First-principles data

1. Os₂HgZn₄Ga (R3̄m, #166): PET-OMAD-S (machine-learned potential) lowest optical phonon at the zone centre (negative if imaginary) 40.10 cm⁻¹
2. K₂CuBiCl₆ (Fm3̄m, #225): DFT (PBEsol) lowest optical phonon at the zone centre (negative if imaginary) -58.98 cm⁻¹
3. CsAlSTe (Pmm2, #25): MACE-MPA-0 (machine-learned potential) lowest optical phonon at the zone centre (negative if imaginary) 26.37 cm⁻¹
4. Ga₄BiAs₂Sb (Pmm2, #25): PET-OMat-S (machine-learned potential) lowest optical phonon at the zone centre (negative if imaginary) 44.06 cm⁻¹
5. 6H-SiC (P63mc), at 12 GPa, started as P63mc (form 2): DFT (PBEsol) lowest optical phonon at the zone centre (negative if imaginary) 139.6 cm⁻¹, mean electronic relative permittivity 7.054; vs measured: SiC (6H, P63mc) at ambient pressure: electronic permittivity = 6.52
6. SnSi₂GeO₈ (C2, #5), +3.6% uniaxial deformation along [010], cell otherwise fixed: DFT (PBEsol) lowest optical phonon at the zone centre (negative if imaginary) 59.34 cm⁻¹
7. CrSi₂ (chromium disilicide) (P6₄22, #181), at 3 gigapascals: PET-OMat-S+D3(BJ) (machine-learned potential) lowest optical phonon at the zone centre (negative if imaginary) 218.8 cm⁻¹
8. alpha-titanium, under uniaxial strain of +1% in the [11̄00] direction: DFT (PBE) lowest optical phonon at the zone centre (negative if imaginary) 132.9 cm⁻¹
9. Hg₆Sb₃As (R3̄m, #166): SevenNet-l3i5 (machine-learned potential) lowest optical phonon at the zone centre (negative if imaginary) -40.10 cm⁻¹
10. HfTa₂NbC₄ (R3m, #160): PET-MAD-S 1.6 (machine-learned potential) lowest optical phonon at the zone centre (negative if imaginary) 86.53 cm⁻¹
11. B1 niobium(IV) carbide, +2.25% equibiaxial strain in (001): LAK lowest optical phonon at the zone centre (negative if imaginary) 428.5 cm⁻¹
12. hcp rubidium (P6₃/mmc, #194): PET-OMAD-S (machine-learned potential) lowest optical phonon at the zone centre (negative if imaginary) 23.64 cm⁻¹